DFT results

molybdenum monophosphide (MoP) (space group P6̄m2, hexagonal), chlorine interstitial (Clᵢ), energetically preferred site, Cl with 3 Mo and 6 P neighbors by r²SCAN (remark: rough, from a coarse k-mesh) => V_rel 21.2 Å³
wurtzite AlN (space group P63mc), vanadium (V, which isn't a vacancy) on Al's site, in its lowest form at each charge by r²SCAN (remark: not checked against measurements) => defect relaxation volume for q = 0 3.5 Å³, slope of the defect formation energy versus biaxial strain in the (001) plane (tensile positive) for charge state 0 -100 meV/%, strain derivative of the defect formation energy under uniaxial tension along [100], charge state 0 -36 meV/%
monoclinic gallium sesquioxide, calcium–lithium complex (Ca_Ga–Liᵢ), charge-state-specific ground-state geometry by HSE06 (remark: not checked against measurements) => defect relaxation volume for q = 0 18.4 Å³, slope of the defect formation energy versus biaxial strain in the (001) plane (tensile positive) for charge state 0 -387 meV/%, strain derivative of the defect formation energy under uniaxial tension along [100], charge state 0 -154 meV/%
c-diindium trioxide, magnesium–molybdenum complex (MgIn–MoIn), charge-state-specific ground-state geometry by HSE06 (remark: not checked against measurements) => relaxation volume ΔV_rel of the +2 charge state, Fermi energy at the valence band edge -5.7 Å³, V_rel (q = +2, E_F = CBM) 6.2 Å³, biaxial strain coefficient of the defect formation energy ((001) plane, tensile positive), lowest value over all orientations, charge state +2, Fermi energy at the valence-band edge 51 meV/%, upper bound over defect orientations of the formation energy change per unit tensile biaxial strain in the (001) plane, charge +2, Fermi level at VBM 73 meV/%, minimum ∂E_form/∂ε over orientations, uniaxial tension along [110] with lateral relaxation, charge state +2, Fermi level at E_v 14 meV/%, maximum strain derivative of the defect formation energy over orientations, uniaxial tension along [110], charge state +2, Fermi level at the VBM 27 meV/%
o-hafnium(IV) oxide (space group Pca2₁, orthorhombic), strontium–vacancy complex (SrHf–VO), charge-state-specific ground-state geometry by DD-r2SCAN (remark: not checked against measurements) => relaxation volume ΔV_rel of the -1 charge state, Fermi energy at the valence band edge 9.4 Å³, V_rel (q = -1, E_F = CBM) 7.5 Å³
4H-carborundum, boron–scandium complex (BSi–ScSi), charge-state-specific ground-state geometry by r²SCAN (remark: not checked against measurements) => relaxation volume ΔV_rel of the -1 charge state, Fermi energy at the valence band edge 2.5 Å³, V_rel (q = -1, E_F = CBM) 2.1 Å³, ∂E^f/∂ε_biax, (001) plane, tensile ε > 0, q = -1, E_F = VBM -98 meV/%, minimum ∂E_form/∂ε over orientations, uniaxial tension along [100] with lateral relaxation, charge state -1, Fermi level at E_v -41 meV/%, maximum strain derivative of the defect formation energy over orientations, uniaxial tension along [100], charge state -1, Fermi level at the VBM -35 meV/%
α-quartz silicon(IV) oxide (space group P3₂21, trigonal), carbon–zirconium complex (CSi–ZrSi), charge-state-specific ground-state geometry by DD-r2SCAN (remark: not checked against measurements) => relaxation volume ΔV_rel of the +1 charge state, Fermi energy at the valence band edge 16.0 Å³, V_rel (q = +1, E_F = CBM) 36.7 Å³
Si2N2O (space group Cmc21), N on O's site next to a vacancy of O, in its lowest form at each charge by r²SCAN (remark: not checked against measurements) => relaxation volume ΔV_rel of the -1 charge state, Fermi energy at the valence band edge -4.4 Å³, V_rel (q = -1, E_F = CBM) -15.0 Å³, ∂E^f/∂ε_biax, (001) plane, tensile ε > 0, q = -1, E_F = VBM 110 meV/%, slope of defect formation energy vs. tensile strain, uniaxial stress along [100], charge -1, Fermi level at the valence band edge 68 meV/%
elemental silicon (Si), bismuth–silicon complex (Bi_Si–Siᵢ), charge-state-specific ground-state geometry by r²SCAN => defect relaxation volume for q = 0 27.2 Å³, (dE_f/dε_∥)_min over orientations, (001) biaxial strain, tension positive, q = 0 -321 meV/%, upper bound over defect orientations of the formation energy change per unit tensile biaxial strain in the (001) plane, defect charge 0 16 meV/%, minimum ∂E_form/∂ε over orientations, uniaxial tension along [110] with lateral relaxation, charge state 0 -192 meV/%, highest slope of formation energy vs. tensile strain among defect orientations, uniaxial stress along [110], charge 0 9 meV/%
monoclinic zirconium(IV) oxide (space group P2₁/c, monoclinic), lanthanum–silicon complex (LaZr–SiZr), charge-state-specific ground-state geometry by HSE06 (remark: not checked against measurements) => relaxation volume ΔV_rel of the -1 charge state, Fermi energy at the valence band edge 11.6 Å³, V_rel (q = -1, E_F = CBM) 12.1 Å³, ∂E^f/∂ε_biax, (001) plane, tensile ε > 0, q = -1, E_F = VBM -165 meV/%, slope of defect formation energy vs. tensile strain, uniaxial stress along [100], charge -1, Fermi level at the valence band edge -157 meV/%
diamond (carbon), oxygen–sulfur complex (OC–SC), charge-state-specific ground-state geometry by HSE06 => relaxation volume ΔV_rel of the +2 charge state, Fermi energy at the valence band edge 10.0 Å³, V_rel (q = +2, E_F = CBM) 11.7 Å³, ∂E^f/∂ε_biax, (001) plane, tensile ε > 0, q = +2, E_F = VBM -515 meV/%, minimum ∂E_form/∂ε over orientations, uniaxial tension along [110] with lateral relaxation, charge state +2, Fermi level at E_v -353 meV/%, maximum strain derivative of the defect formation energy over orientations, uniaxial tension along [110], charge state +2, Fermi level at the VBM -157 meV/%
HfSiO4 (space group I41/amd), Co on Hf's site, in its lowest form at each charge by r²SCAN (remark: a doubtful electronic state; not checked against measurements) => defect relaxation volume for q = 0 -5.3 Å³
Ru₂Al₃ (space group I4/mmm, tetragonal), ruthenium vacancy hopping, self-diffusion by r²SCAN => relaxation volume in the lowest-energy state -1.4 Å³, V_rel (saddle point) 3.6 Å³
titanium disilicide (TiSi₂) (space group Cmcm, orthorhombic), hydrogen–vacancy complex (Hᵢ–Va_Ti) by r²SCAN (remark: another form may be the real one) => Ω_rel (supercell size: 216 sites) -3.4 Å³, shortest defect–Si distance 1.82 Å, H–vacancy-centre distance 1.93 Å, Bader charge of the H defect atom -0.52 e
beta-trisilicon tetranitride, magnesium–titanium complex (MgSi–TiSi), charge-state-specific ground-state geometry by HSE06 (remark: not checked against measurements) => relaxation volume ΔV_rel of the -1 charge state, Fermi energy at the valence band edge 16.7 Å³, V_rel (q = -1, E_F = CBM) 14.5 Å³
cubic scandium sesquioxide, aluminum–vacancy complex (AlSc–VO), charge-state-specific ground-state geometry by r²SCAN (remark: not checked against measurements) => relaxation volume ΔV_rel of the +1 charge state, Fermi energy at the valence band edge -7.0 Å³, V_rel (q = +1, E_F = CBM) -5.7 Å³
wurtzite GaN (space group P63mc), interstitial Mo, in the lowest form on its migration path by r²SCAN (remark: not checked against measurements) => relaxation volume ΔV_rel of the +3 charge state, Fermi energy at the valence band edge 20.0 Å³, V_rel (q = +3, E_F = CBM) 37.2 Å³
cuprite (red copper oxide), zinc–vacancy complex (ZnCu–VO), charge-state-specific ground-state geometry by r²SCAN (remark: not checked against measurements) => relaxation volume ΔV_rel of the -1 charge state, Fermi energy at the valence band edge -14.0 Å³, V_rel (q = -1, E_F = CBM) -16.9 Å³, biaxial strain coefficient of the defect formation energy ((001) plane, tensile positive), lowest value over all orientations, charge state -1, Fermi energy at the valence-band edge 25 meV/%, upper bound over defect orientations of the formation energy change per unit tensile biaxial strain in the (001) plane, charge -1, Fermi level at VBM 32 meV/%, minimum ∂E_form/∂ε over orientations, uniaxial tension along [110] with lateral relaxation, charge state -1, Fermi level at E_v -1 meV/%, maximum strain derivative of the defect formation energy over orientations, uniaxial tension along [110], charge state -1, Fermi level at the VBM 14 meV/%
niobium trialuminide (NbAl₃) (space group I4/mmm, tetragonal), interstitial sulfur diffusion, at the highest saddle for in-plane diffusion in (001), S coordinated by 4 Al and 2 Nb, host Al displaced off lattice sites by r²SCAN (remark: rough, from a coarse k-mesh) => V_rel 23.4 Å³
gallium(III) antimonide (GaSb), vacant gallium site (VGa), charge-state-specific ground-state geometry by HSE06 (remark: not checked against measurements) => relaxation volume ΔV_rel of the -3 charge state, Fermi energy at the valence band edge -20.6 Å³, V_rel (q = -3, E_F = CBM) -94.2 Å³, ∂E^f/∂ε_biax, (001) plane, tensile ε > 0, q = -3, E_F = VBM 80 meV/%, slope of defect formation energy vs. tensile strain, uniaxial stress along [110], charge -3, Fermi level at the valence band edge 39 meV/%
ordered Hf₀.₅Zr₀.₅O₂ (space group Pc, monoclinic), scandium–tantalum complex (ScHf–TaHf), chemically ordered alloy, most stable configuration at every charge state by DD-r2SCAN (remark: not checked against measurements) => defect relaxation volume for q = 0 -3.1 Å³, slope of the defect formation energy versus biaxial strain in the (001) plane (tensile positive) for charge state 0 63 meV/%, strain derivative of the defect formation energy under uniaxial tension along [100], charge state 0 14 meV/%
ruthenia (RuO₂) (space group P4₂/mnm, tetragonal), interstitial helium diffusion, highest saddle point along the three-dimensional migration path, He adjacent to 4 O and 3 Ru by r²SCAN (remark: run without spin, though r2SCAN would give the crystal moments; rough, from a coarse k-mesh) => V_rel 5.0 Å³
aluminium arsenide (AlAs), vacancy–hydrogen complex (Va_Al–Hᵢ), charge-state-specific ground-state geometry by r²SCAN (remark: not checked against measurements) => relaxation volume ΔV_rel of the -2 charge state, Fermi energy at the valence band edge -4.4 Å³, V_rel (q = -2, E_F = CBM) 1.9 Å³, ∂E^f/∂ε_biax, (001) plane, tensile ε > 0, q = -2, E_F = VBM 22 meV/%, minimum ∂E_form/∂ε over orientations, uniaxial tension along [110] with lateral relaxation, charge state -2, Fermi level at E_v 2 meV/%, maximum strain derivative of the defect formation energy over orientations, uniaxial tension along [110], charge state -2, Fermi level at the VBM 19 meV/%
wurtzite ZnO (space group P63mc), Ga on Zn's site next to a vacancy of Zn, in its lowest form at each charge by HSEsol (remark: not checked against measurements) => relaxation volume ΔV_rel of the -1 charge state, Fermi energy at the valence band edge 0.2 Å³, V_rel (q = -1, E_F = CBM) -2.1 Å³, ∂E^f/∂ε_biax, (001) plane, tensile ε > 0, q = -1, E_F = VBM -15 meV/%, slope of defect formation energy vs. tensile strain, uniaxial stress along [100], charge -1, Fermi level at the valence band edge -4 meV/%